compound & space group & theory & surface energy [J/m2] \\
\hline
CsRbO & F-43m, No. 216 & r2SCAN, for its lowest face & 0.17 \\